Calculated properties

Compound; Method; Remark; Result
β-Al1.5Ga0.5O3/β-Al1.25Ga0.75O3 interface (substrate: β-Al1.5Ga0.5O3(−201)); a dielectric-dependent hybrid with spin–orbit coupling; this method failed a lab check: barrier for holes; valence-band edge of β-Al1.5Ga0.5O3 above that of β-Al1.25Ga0.75O3 -0.104 eV
KTaO3/BaTiO3 interface (substrate: BaTiO3(001)); a dielectric-dependent hybrid with spin–orbit coupling; -; "valence-band edge of KTaO3 above that of BaTiO3 -0.413 eV; calculated energy gap of KTaO3 3.768 eV; calculated energy gap of BaTiO3 3.187 eV"